Computed values

[DFT-r2SCAN] Ba4Ge3O10 (C2/c), face: (1 1 4): proportion of the equilibrium crystal habit covered by {114} faces = 30 %